Computed values

tetragonal SrCuO₂ by r²SCAN+U+rVV10 => magnetization M 0.00 μB/atom
CrS (chromium(II) sulfide) (P2₁/c) by r2SCAN meta-GGA => magnetization M 0.00 μB/atom